Relaxed structures from a DFT study of a free-standing (-111) film of 6 cation layers cut from monoclinic (P21/c) Hf0.5Zr0.5O2; Hf and Zr in alternate planes, bare, doped with 2 Dy for Hf and 1 O vacancy per 44 Å² cell

They can include metastable forms, forms that only their symmetry keeps from distorting, and reference structures, such as a clean host or a free molecule. Many lattices were held, and may come from another functional. Learned potentials proposed many of the starting structures, and made any amorphous part.

A film (2 Dy, 10 Hf, 47 O and 12 Zr atoms), relaxed in r2SCAN+rVV10:
71
Lattice="6.7262 0 0 3.2387 6.5365 0 0 0 31.9" pbc="T T F"
O 8.494 4.371 6.975
O 5.551 3.523 7.421
O 0.266 0.192 7.521
O 3.397 2.331 7.83
Zr 3.528 4.466 7.837
Hf 5.385 1.576 8.136
O 7.271 6.51 8.169
Zr 2.073 0.869 8.402
Hf 7.133 4.462 8.424
O 7.334 2.321 8.916
O 5.157 5.421 9.119
O 2.353 4.535 9.463
O 5.12 1.883 10.09
O 2.367 1.154 10.482
O 6.882 4.267 10.698
Zr 7.102 2.08 11.024
O 0.19 0.022 11.124
Hf 5.374 5.64 11.252
Zr 8.843 5.009 11.444
O 4.086 4.09 11.589
Hf 3.853 2.072 11.721
O 7.326 6.429 12.017
O 1.898 2.975 12.237
O 5.784 2.165 12.59
O 5.146 6.086 13.267
O 9.088 5.279 13.655
O 3.617 1.861 13.857
Zr 7.095 6.189 14.173
O 6.908 4.145 14.265
Hf 2.123 3.272 14.428
Zr 5.602 2.595 14.596
O 7.562 1.701 14.723
Hf 3.862 6.211 14.854
O 4.094 4.02 15.165
O 5.378 0.587 15.389
O 5.797 6.289 15.762
O 1.903 3.683 16.411
O 5.854 2.88 16.805
O 3.617 5.999 17.006
Zr 3.876 3.798 17.306
O 3.678 1.751 17.437
Hf 5.615 0.867 17.584
Zr 2.363 0.203 17.768
O 7.566 5.836 17.888
Hf 7.339 3.809 18.007
O 0.85 1.621 18.331
O 5.376 4.727 18.551
O 2.56 3.89 18.87
O 5.406 1.247 19.588
O 2.61 0.485 19.994
O 7.104 3.598 20.153
Zr 7.328 1.394 20.508
O 3.697 5.884 20.646
Zr 2.377 4.319 20.846
Hf 5.619 5.009 20.772
O 4.321 3.426 20.991
Hf 4.129 1.415 21.187
O 7.607 5.757 21.416
O 2.115 2.326 21.722
O 6.074 1.548 22.118
O 5.502 5.245 22.833
O 2.554 4.564 22.987
O 3.796 1.109 23.26
Zr 7.496 5.504 23.524
Zr 2.332 2.518 23.876
Dy 5.745 1.949 24.264
O 7.253 3.646 24.347
Dy 3.962 5.432 24.394
O 1.204 1.061 24.619
O 3.933 3.246 24.925
O 8.716 6.355 24.885

A film (2 Dy, 10 Hf, 47 O and 12 Zr atoms), relaxed in r2SCAN+rVV10:
71
Lattice="6.7262 0 0 3.2387 6.5365 0 0 0 31.9" pbc="T T F"
O 8.478 4.361 6.978
O 5.534 3.513 7.422
O 0.25 0.18 7.522
O 3.381 2.319 7.828
Zr 3.513 4.455 7.839
Hf 5.369 1.565 8.137
O 7.256 6.499 8.174
Zr 2.057 0.858 8.402
Hf 7.116 4.45 8.426
O 7.317 2.31 8.917
O 5.141 5.41 9.121
O 2.338 4.521 9.466
O 5.102 1.877 10.091
O 2.349 1.146 10.483
O 6.865 4.256 10.7
Zr 7.085 2.07 11.025
O 0.173 0.011 11.119
Hf 5.357 5.631 11.254
Zr 8.827 5.001 11.445
O 4.07 4.082 11.597
Hf 3.836 2.062 11.721
O 7.307 6.421 12.016
O 1.881 2.967 12.237
O 5.767 2.148 12.591
O 5.126 6.09 13.266
O 9.068 5.277 13.654
O 3.597 1.855 13.857
Zr 7.077 6.185 14.174
O 6.887 4.14 14.252
Hf 2.103 3.268 14.423
Zr 5.581 2.591 14.595
O 7.544 1.699 14.732
Hf 3.841 6.21 14.853
O 4.072 4.019 15.158
O 5.358 0.584 15.39
O 5.778 6.273 15.764
O 1.88 3.699 16.402
O 5.83 2.887 16.801
O 3.595 6.003 17.006
Zr 3.855 3.804 17.297
O 3.655 1.753 17.41
Hf 5.591 0.872 17.591
Zr 2.34 0.216 17.763
O 7.546 5.842 17.903
Hf 7.317 3.812 17.995
O 0.824 1.629 18.32
O 5.352 4.733 18.547
O 2.542 3.873 18.861
O 5.37 1.285 19.592
O 2.595 0.499 19.976
O 7.076 3.611 20.136
Zr 7.316 1.411 20.503
O 3.657 5.895 20.571
Hf 5.583 5.03 20.729
Zr 2.344 4.324 20.825
O 4.311 3.453 21.026
Hf 4.109 1.435 21.204
O 7.537 5.75 21.423
O 2.12 2.345 21.668
O 6.085 1.552 22.128
O 5.374 5.397 22.818
O 2.544 4.673 22.949
O 3.854 1.119 23.299
Zr 7.429 5.534 23.526
Dy 2.312 2.549 23.943
Dy 5.75 1.957 24.285
O 7.126 3.702 24.302
Zr 3.887 5.476 24.251
O 1.111 0.889 24.679
O 4.099 3.569 24.922
O 8.742 6.276 24.879

A film (2 Dy, 10 Hf, 47 O and 12 Zr atoms), relaxed in r2SCAN+rVV10:
71
Lattice="6.7262 0 0 3.2387 6.5365 0 0 0 31.9" pbc="T T F"
O 8.51 4.312 7.024
O 5.561 3.482 7.475
O 0.276 0.168 7.574
Zr 3.537 4.444 7.892
O 3.408 2.327 7.98
O 7.258 6.482 8.141
Hf 5.393 1.541 8.196
Zr 2.082 0.834 8.462
Hf 7.142 4.438 8.469
O 7.347 2.292 8.988
O 5.169 5.389 9.174
O 2.338 4.601 9.5
O 5.146 1.76 10.159
O 2.381 1.088 10.549
O 6.896 4.225 10.75
Zr 7.112 2.031 11.09
Hf 5.39 5.582 11.318
O 3.458 6.523 11.292
O 4.073 4.026 11.541
Zr 8.86 4.954 11.502
Hf 3.87 2.021 11.78
O 7.346 6.37 12.109
O 1.912 2.925 12.293
O 5.779 2.235 12.633
O 5.193 5.843 13.358
O 9.101 5.159 13.732
O 3.644 1.772 13.902
Zr 7.115 6.088 14.247
Hf 2.146 3.154 14.497
O 0.811 1.573 14.593
O 6.953 4.072 14.565
Zr 5.622 2.485 14.677
Hf 3.886 6.108 14.921
O 4.11 3.907 15.28
O 5.399 0.477 15.474
O 5.792 6.441 15.799
O 1.989 3.203 16.515
O 5.825 2.634 16.89
O 3.666 5.835 17.051
Zr 3.872 3.598 17.436
Hf 5.674 0.64 17.705
O 7.526 5.642 17.674
Zr 2.381 0.025 17.84
Hf 7.366 3.634 18.048
O 3.831 1.594 18.167
O 0.841 1.496 18.442
O 5.407 4.566 18.571
O 2.518 3.941 18.867
O 5.755 0.254 19.776
O 2.364 0.12 20.016
O 7.091 3.437 20.166
Zr 0.68 1.271 20.629
Dy 4.094 1.313 20.934
O 4.22 3.452 20.906
Zr 5.644 4.758 20.912
Dy 2.297 4.477 20.967
O 7.335 5.756 21.749
O 2.083 2.163 21.855
O 3.977 5.903 21.91
O 6.091 1.783 22.062
O 5.786 4.326 23.168
O 3.981 1.246 23.269
O 8.843 4.339 23.321
Zr 7.295 5.806 23.754
Zr 5.675 2.298 23.942
Hf 2.357 2.35 23.891
Hf 3.941 5.348 23.89
O 2.193 0.062 24.509
O 5.886 0.072 24.502
O 3.978 3.368 24.748
O 7.385 2.541 24.876

A film (2 Dy, 10 Hf, 47 O and 12 Zr atoms), relaxed in r2SCAN+rVV10:
71
Lattice="6.7262 0 0 3.2387 6.5365 0 0 0 31.8" pbc="T T F"
O 8.615 4.32 6.975
O 5.665 3.494 7.426
O 0.381 0.18 7.523
Zr 3.641 4.457 7.845
O 3.513 2.343 7.944
Hf 5.497 1.553 8.146
O 7.358 6.494 8.077
Zr 2.187 0.844 8.412
Hf 7.247 4.451 8.419
O 7.452 2.304 8.939
O 5.275 5.401 9.125
O 2.439 4.629 9.45
O 5.252 1.758 10.11
O 2.484 1.095 10.5
O 7.002 4.234 10.701
Zr 7.215 2.039 11.039
Hf 5.493 5.589 11.269
O 3.564 6.533 11.259
O 4.173 4.033 11.478
Zr 8.962 4.964 11.459
Hf 3.974 2.028 11.73
O 7.447 6.378 12.066
O 2.017 2.933 12.248
O 5.881 2.258 12.577
O 5.299 5.823 13.312
O 9.202 5.158 13.688
O 3.75 1.779 13.853
Zr 7.21 6.09 14.21
O 0.909 1.577 14.518
Hf 2.248 3.157 14.452
O 7.061 4.075 14.546
Zr 5.727 2.487 14.623
Hf 3.999 6.116 14.873
O 4.208 3.912 15.234
O 5.506 0.474 15.43
O 5.89 6.47 15.747
O 2.104 3.161 16.486
O 5.924 2.616 16.811
O 3.783 5.843 17
Zr 3.993 3.592 17.368
Hf 5.753 0.632 17.631
O 7.594 5.648 17.589
Zr 2.464 0.001 17.829
Hf 7.486 3.629 17.999
O 3.932 1.611 18.162
O 0.861 1.499 18.408
O 5.536 4.49 18.493
O 2.656 4.127 18.793
O 5.808 0.148 19.745
O 2.397 0.112 19.932
O 7.425 3.458 20.112
Zr 0.724 1.263 20.592
Zr 2.367 4.696 20.79
Dy 4.055 1.303 20.898
O 3.901 3.452 20.948
Dy 5.695 4.596 20.903
O 7.47 5.756 21.695
O 3.859 5.917 21.84
O 6.033 2.025 21.857
O 2.045 1.834 21.965
O 2.165 4.26 23.131
O 4.092 1.227 23.249
O 5.829 4.354 23.206
Zr 7.366 5.781 23.701
Hf 3.954 5.321 23.821
Hf 2.396 2.275 23.88
Zr 5.71 2.355 23.855
O 2.226 0.07 24.419
O 9.173 6.535 24.472
O 4.01 3.362 24.701
O 7.406 2.534 24.825

A film (2 Dy, 10 Hf, 47 O and 12 Zr atoms), relaxed in r2SCAN+rVV10:
71
Lattice="6.7262 0 0 3.2387 6.5365 0 0 0 31.9" pbc="T T F"
O 8.583 4.376 7.004
O 5.636 3.544 7.454
O 0.35 0.226 7.554
O 3.482 2.382 7.942
Zr 3.612 4.502 7.871
O 4.098 0.004 8.135
Hf 5.468 1.602 8.174
Zr 2.157 0.894 8.44
Hf 7.218 4.496 8.449
O 7.421 2.351 8.964
O 5.243 5.448 9.152
O 2.417 4.644 9.482
O 5.217 1.835 10.136
O 2.453 1.154 10.526
O 6.97 4.286 10.73
Zr 7.184 2.093 11.067
O 0.288 0.047 11.253
Hf 5.461 5.645 11.292
O 4.148 4.09 11.533
Zr 8.931 5.015 11.482
Hf 3.941 2.085 11.759
O 7.417 6.434 12.082
O 1.983 2.987 12.278
O 5.854 2.281 12.614
O 5.257 5.929 13.328
O 9.175 5.227 13.708
O 3.711 1.846 13.882
Zr 7.182 6.16 14.22
Hf 2.217 3.229 14.484
O 7.022 4.142 14.514
O 0.889 1.653 14.608
Zr 5.69 2.563 14.652
Hf 3.958 6.178 14.898
O 4.179 3.976 15.263
O 5.469 0.55 15.435
O 5.862 6.488 15.772
O 2.06 3.347 16.515
O 5.902 2.726 16.855
O 3.729 5.898 17.025
Zr 3.949 3.683 17.424
Hf 5.733 0.732 17.64
O 7.596 5.717 17.658
Zr 2.446 0.086 17.818
O 3.854 1.682 18.038
Hf 7.453 3.71 18.042
O 0.916 1.548 18.366
O 5.501 4.598 18.535
O 2.609 4.118 18.953
O 5.754 0.448 19.689
O 2.412 0.22 20.001
O 7.28 3.377 20.142
Zr 0.69 1.237 20.572
O 4.093 3.363 20.936
Dy 5.674 4.726 20.888
Dy 4.147 1.246 20.968
Zr 2.314 4.199 21.048
O 7.56 5.66 21.707
O 2.073 2.163 21.892
O 3.832 5.819 21.859
O 6.14 1.849 22.051
O 4.028 1.19 23.242
O 2.159 4.26 23.3
O 5.826 4.333 23.258
Zr 7.358 5.754 23.716
Hf 2.386 2.256 23.938
Zr 5.71 2.278 23.941
Hf 3.962 5.305 23.852
O 2.19 0.085 24.433
O 5.917 0.016 24.5
O 3.993 3.306 24.748
O 7.408 2.516 24.896

A film (2 Dy, 10 Hf, 47 O and 12 Zr atoms), relaxed in r2SCAN+rVV10:
71
Lattice="6.7262 0 0 3.2387 6.5365 0 0 0 31.9" pbc="T T F"
O 8.513 4.391 6.976
O 5.565 3.559 7.424
O 0.28 0.243 7.524
Zr 3.542 4.519 7.843
O 3.411 2.4 7.919
O 4.026 0.02 8.103
Hf 5.397 1.618 8.146
Zr 2.086 0.909 8.412
Hf 7.146 4.512 8.42
O 7.35 2.367 8.936
O 5.172 5.464 9.124
O 2.344 4.665 9.452
O 5.146 1.848 10.108
O 2.382 1.168 10.499
O 6.898 4.301 10.702
Zr 7.111 2.108 11.04
O 0.218 0.062 11.226
Hf 5.39 5.661 11.268
O 4.077 4.105 11.504
Zr 8.861 5.032 11.452
Hf 3.873 2.098 11.731
O 7.348 6.448 12.053
O 1.914 3.002 12.245
O 5.783 2.298 12.589
O 5.19 5.942 13.303
O 9.102 5.246 13.682
O 3.644 1.85 13.855
Zr 7.115 6.171 14.195
Hf 2.146 3.237 14.439
O 6.953 4.15 14.492
O 7.543 1.655 14.56
Zr 5.625 2.562 14.635
Hf 3.88 6.191 14.874
O 4.11 3.99 15.22
O 5.396 0.56 15.439
O 5.796 6.488 15.747
O 1.987 3.303 16.461
O 5.855 2.738 16.85
O 3.658 5.932 16.999
Zr 3.879 3.688 17.365
Hf 5.665 0.723 17.693
O 7.535 5.722 17.69
Zr 2.384 0.152 17.774
O 3.812 1.68 17.937
Hf 7.397 3.702 18.005
O 0.812 1.548 18.424
O 5.407 4.676 18.519
O 2.558 4.017 18.829
O 5.714 0.352 19.844
O 2.434 0.301 19.948
O 7.106 3.471 20.104
Zr 0.692 1.345 20.645
Zr 5.619 4.852 20.662
O 4.277 3.478 20.908
Dy 2.313 4.556 20.955
Dy 4.083 1.305 21.217
O 2.113 2.339 21.807
O 7.114 5.525 21.896
O 4.203 5.993 21.897
O 6.076 1.794 22.176
O 2.429 4.586 23.186
O 3.877 1.141 23.461
Hf 2.4 2.615 23.805
Zr 7.398 5.575 23.992
Hf 3.99 5.681 24.015
Zr 5.813 2.018 24.144
O 1.069 1.146 24.23
O 7.249 3.509 24.394
O 4.214 3.427 24.533
O 5.722 5.625 24.924
O 8.983 6.52 24.911

A film (2 Dy, 10 Hf, 47 O and 12 Zr atoms), relaxed in r2SCAN+rVV10:
71
Lattice="6.7262 0 0 3.2387 6.5365 0 0 0 32.4" pbc="T T F"
O 8.55 4.349 7.001
O 5.603 3.506 7.45
O 0.322 0.167 7.562
O 3.455 2.312 7.874
Zr 3.586 4.451 7.859
Hf 5.44 1.558 8.181
O 7.33 6.489 8.215
Zr 2.129 0.854 8.443
Hf 7.188 4.437 8.451
O 7.387 2.301 8.947
O 5.215 5.401 9.16
O 2.406 4.511 9.483
O 5.179 1.867 10.135
O 2.412 1.143 10.521
O 6.931 4.229 10.728
Zr 7.154 2.056 11.072
O 3.486 6.529 11.168
Hf 5.43 5.62 11.277
Zr 8.889 4.972 11.452
O 4.147 4.064 11.606
Hf 3.913 2.054 11.769
O 7.371 6.407 11.994
O 1.945 2.948 12.281
O 5.862 2.11 12.664
O 5.158 6.029 13.342
O 9.138 5.203 13.637
O 3.689 1.921 13.896
Dy 7.194 6.193 14.204
O 6.978 4.057 14.395
Hf 2.179 3.233 14.506
Zr 5.662 2.608 14.679
Zr 3.796 6.166 14.78
O 1.028 1.621 14.86
O 4.139 4.025 15.263
O 5.513 0.637 15.39
O 1.993 3.673 16.523
O 5.868 2.957 16.899
O 4.082 6.07 16.881
O 7.223 5.806 17.283
Zr 3.909 3.851 17.422
Dy 5.661 0.792 17.65
O 3.635 1.845 17.709
Zr 2.384 0.287 18.075
Hf 7.341 3.879 18.07
O 0.896 1.716 18.546
O 5.4 4.764 18.765
O 2.493 4.459 18.905
O 5.414 1.083 19.839
O 2.614 0.457 20.141
O 7.163 3.625 20.261
Zr 7.302 1.419 20.646
Hf 5.62 4.959 20.922
O 4.248 3.406 20.968
Zr 2.351 4.402 21.048
O 3.728 5.94 20.97
Hf 4.122 1.382 21.361
O 7.534 5.739 21.694
O 2.141 2.328 21.863
O 6.018 1.782 22.268
O 5.403 5.116 22.939
O 2.558 4.527 23.222
O 3.865 1.109 23.457
Hf 2.398 2.558 23.929
Zr 7.281 5.467 24.012
O 1.088 0.986 24.232
Zr 5.831 1.845 24.266
O 7.27 3.404 24.461
Hf 4.15 5.442 24.471
O 4.141 3.253 24.874
O 8.927 6.428 24.971
O 5.892 5.623 25.399

A film (2 Dy, 10 Hf, 47 O and 12 Zr atoms), relaxed in r2SCAN+rVV10:
71
Lattice="6.7262 0 0 3.2387 6.5365 0 0 0 32.2" pbc="T T F"
O 8.587 4.253 6.976
O 5.594 3.498 7.381
O 0.342 0.196 7.473
O 7.246 6.53 7.841
Zr 3.589 4.481 7.861
Hf 5.452 1.553 8.092
O 3.482 2.419 8.199
Zr 2.136 0.851 8.376
Hf 7.179 4.485 8.378
O 7.393 2.328 8.901
O 5.243 5.42 9.106
O 9.047 4.92 9.403
O 5.267 1.541 10.064
O 2.362 1.027 10.468
O 6.953 4.207 10.65
Zr 7.155 2.007 11.026
O 4.063 4.016 11.24
Hf 5.456 5.534 11.297
Zr 8.874 4.961 11.429
Hf 3.928 2.022 11.595
O 3.595 6.504 11.707
O 7.352 6.432 11.987
O 1.983 2.944 12.159
O 5.788 2.322 12.444
O 5.551 5.185 13.368
O 3.66 1.777 13.725
O 8.721 5.023 13.71
Zr 7.142 6.308 14.186
O 0.89 1.75 14.55
Zr 2.257 3.125 14.466
Dy 5.614 2.685 14.596
Dy 3.848 6.112 14.759
O 3.979 3.925 15.296
O 5.356 0.608 15.404
O 5.878 6.236 15.744
O 8.431 3.73 16.35
O 5.791 2.901 16.902
O 3.602 6.003 17.05
O 3.594 1.764 17.382
Zr 3.81 3.819 17.396
Hf 5.578 0.875 17.571
Zr 2.319 0.214 17.76
O 7.519 5.866 17.948
Hf 7.278 3.834 18.042
O 7.535 1.639 18.332
O 5.328 4.746 18.579
O 2.484 3.873 18.919
O 5.348 1.306 19.583
O 2.549 0.517 19.964
O 7.045 3.611 20.194
Zr 7.297 1.417 20.465
O 3.601 5.918 20.57
Hf 5.553 5.025 20.748
Zr 2.285 4.399 20.948
O 4.257 3.456 21.043
Hf 4.061 1.411 21.168
O 7.487 5.781 21.494
O 2.081 2.33 21.723
O 6.01 1.583 22.099
O 5.282 5.452 22.724
O 2.518 4.604 23.071
O 3.809 1.181 23.284
Hf 2.352 2.612 23.77
Zr 7.225 5.562 23.813
O 7.152 3.487 24.049
Zr 5.771 1.906 24.072
O 1.054 1.114 24.305
Hf 4.097 5.537 24.32
O 4.108 3.328 24.681
O 8.863 6.487 24.795
O 5.862 5.616 25.224

A film (2 Dy, 10 Hf, 47 O and 12 Zr atoms), relaxed in r2SCAN+rVV10:
71
Lattice="6.7262 0 0 3.2387 6.5365 0 0 0 32.3" pbc="T T F"
O 8.597 4.296 7.02
O 5.603 3.54 7.426
O 0.351 0.237 7.519
O 4.017 0.035 7.887
Zr 3.599 4.524 7.906
Hf 5.461 1.595 8.137
O 3.491 2.461 8.243
Zr 2.146 0.894 8.422
Hf 7.188 4.526 8.422
O 7.402 2.37 8.946
O 5.252 5.461 9.151
O 9.056 4.96 9.449
O 5.275 1.583 10.11
O 2.371 1.068 10.513
O 6.962 4.247 10.695
Zr 7.164 2.048 11.071
O 4.072 4.055 11.284
Hf 5.464 5.575 11.341
Zr 8.883 5 11.474
Hf 3.937 2.062 11.641
O 0.363 0.007 11.746
O 7.361 6.47 12.032
O 1.993 2.982 12.205
O 5.797 2.363 12.491
O 5.554 5.228 13.413
O 3.669 1.812 13.772
O 8.726 5.057 13.759
Zr 7.147 6.344 14.232
Zr 2.264 3.159 14.512
O 0.899 1.78 14.588
Dy 5.623 2.713 14.646
Dy 3.855 6.144 14.811
O 3.988 3.955 15.345
O 5.363 0.639 15.453
O 5.885 6.272 15.792
O 8.44 3.749 16.401
O 5.799 2.923 16.953
O 3.61 6.028 17.1
O 3.603 1.789 17.442
Zr 3.817 3.844 17.446
Hf 5.585 0.899 17.623
Zr 2.327 0.237 17.812
O 7.525 5.886 17.991
Hf 7.286 3.855 18.094
O 7.542 1.66 18.386
O 5.335 4.767 18.63
O 2.49 3.9 18.969
O 5.355 1.314 19.637
O 2.555 0.53 20.017
O 7.051 3.624 20.245
Zr 7.302 1.429 20.518
O 3.608 5.931 20.63
Hf 5.559 5.037 20.801
Zr 2.291 4.408 21.001
O 4.262 3.466 21.09
Hf 4.068 1.421 21.222
O 7.494 5.792 21.547
O 2.087 2.341 21.777
O 6.016 1.598 22.152
O 5.291 5.452 22.779
O 2.525 4.611 23.126
O 3.816 1.188 23.338
Hf 2.358 2.619 23.824
Zr 7.231 5.568 23.868
Zr 5.778 1.912 24.127
O 7.16 3.494 24.109
O 1.061 1.118 24.355
Hf 4.104 5.542 24.375
O 4.114 3.334 24.736
O 8.87 6.493 24.849
O 5.869 5.624 25.28

A film (2 Dy, 10 Hf, 47 O and 12 Zr atoms), relaxed in r2SCAN+rVV10:
71
Lattice="6.7262 0 0 3.2387 6.5365 0 0 0 32.5" pbc="T T F"
O 8.549 4.379 6.994
O 5.602 3.539 7.447
O 0.328 0.191 7.563
O 3.452 2.332 7.849
Zr 3.589 4.479 7.842
Hf 5.436 1.583 8.173
O 7.329 6.513 8.218
Hf 7.187 4.463 8.448
Zr 2.129 0.884 8.453
O 7.384 2.329 8.948
O 5.211 5.429 9.174
O 2.422 4.525 9.469
O 5.161 1.889 10.117
O 2.425 1.164 10.534
O 6.937 4.284 10.717
Zr 7.136 2.097 11.083
O 0.269 0.024 11.192
Hf 5.427 5.658 11.286
Zr 8.913 4.985 11.428
O 4.15 4.109 11.61
Hf 3.911 2.111 11.774
O 7.387 6.432 12.008
O 1.94 3.007 12.273
O 5.831 2.165 12.6
O 5.265 6.013 13.446
O 9.166 5.305 13.579
O 3.61 1.829 13.89
Zr 7.286 6.23 14.058
O 7.046 4.3 14.526
Zr 2.141 3.26 14.597
Dy 5.623 2.669 14.753
O 0.991 1.626 14.871
Hf 3.79 6.186 14.851
O 3.99 4.097 15.335
O 5.406 0.478 15.407
O 1.902 3.602 16.636
O 4.05 6.1 16.924
O 5.782 2.961 17.04
Zr 3.827 3.84 17.523
O 7.222 5.789 17.533
Dy 5.599 0.795 17.734
O 3.57 1.823 17.753
Zr 2.331 0.274 18.18
Hf 7.268 3.854 18.198
O 7.558 1.687 18.656
O 5.294 4.761 18.87
O 2.452 4.379 19.024
O 5.34 1.083 19.923
O 2.543 0.45 20.248
O 7.084 3.613 20.366
Zr 7.233 1.401 20.746
Hf 5.546 4.951 21.023
O 4.187 3.394 21.102
O 3.65 5.926 21.062
Zr 2.281 4.386 21.158
Hf 4.055 1.368 21.46
O 7.466 5.725 21.791
O 2.067 2.316 21.966
O 5.953 1.75 22.37
O 5.329 5.132 23.04
O 2.489 4.519 23.329
O 3.794 1.098 23.558
Hf 2.329 2.547 24.03
Zr 7.21 5.46 24.116
O 1.02 0.98 24.354
Zr 5.758 1.836 24.367
O 7.195 3.396 24.545
Hf 4.08 5.435 24.577
O 4.074 3.242 24.974
O 8.856 6.419 25.074
O 5.824 5.606 25.506

A film (2 Dy, 10 Hf, 47 O and 12 Zr atoms), relaxed in r2SCAN+rVV10:
71
Lattice="6.7262 0 0 3.2387 6.5365 0 0 0 32.2" pbc="T T F"
O 8.606 4.302 6.982
O 5.657 3.465 7.425
O 0.379 0.117 7.537
O 3.508 2.263 7.841
Zr 3.64 4.402 7.841
Hf 5.493 1.512 8.14
O 7.382 6.441 8.181
Zr 2.186 0.8 8.42
Hf 7.241 4.393 8.43
O 7.44 2.254 8.915
O 5.267 5.353 9.154
O 2.469 4.468 9.467
O 5.225 1.817 10.092
O 2.472 1.088 10.49
O 6.986 4.199 10.694
Zr 7.206 2.016 11.029
O 3.555 6.489 11.169
Hf 5.494 5.576 11.281
Zr 8.933 4.952 11.432
Hf 3.971 1.991 11.735
O 4.206 4.036 11.659
O 7.417 6.363 12.015
O 2.009 2.915 12.213
O 5.901 2.068 12.585
O 5.307 6.091 13.368
O 9.112 5.228 13.595
O 3.705 1.796 13.87
O 6.994 4.08 14.177
Zr 7.213 6.1 14.279
Hf 2.224 3.199 14.386
Zr 5.66 2.609 14.597
Hf 3.819 6.166 14.712
O 1.015 1.649 14.835
O 4.183 4.061 15.049
O 5.517 0.594 15.186
O 2.027 3.847 16.28
O 6.728 6.011 16.399
O 5.665 2.83 16.705
O 3.868 6.06 16.742
Zr 3.828 3.893 17.311
Dy 5.508 0.75 17.516
O 3.488 1.905 17.688
Zr 2.224 0.331 17.845
Dy 7.247 3.827 17.876
O 7.449 1.62 18.363
O 5.351 4.872 18.551
O 2.433 4.653 18.738
O 5.322 1.053 19.675
O 2.523 0.474 19.949
O 7.084 3.602 20.168
Zr 7.213 1.415 20.505
O 4.158 3.42 20.704
Hf 5.547 4.978 20.749
Zr 2.268 4.417 20.874
O 3.66 5.959 20.893
Hf 4.021 1.393 21.184
O 7.447 5.766 21.519
O 2.081 2.331 21.696
O 5.91 1.806 22.095
O 5.341 5.05 22.769
O 2.463 4.519 23.047
O 3.778 1.102 23.291
Hf 2.311 2.552 23.762
Zr 7.199 5.459 23.842
O 0.996 0.969 24
Zr 5.744 1.842 24.092
O 7.194 3.393 24.323
Hf 4.067 5.434 24.281
O 4.053 3.251 24.702
O 8.849 6.423 24.799
O 5.8 5.636 25.218
